DFT results

Within LDA, VTaCSe2 (#156) is found to have a N(E) within ~0.2 eV of E_F of 0.226 states/eV per atom.

LuZr4 (#87) was studied in rev-vdW-DF2, where its N(E) within ~0.2 eV of E_F equals 1.542 states/eV per atom.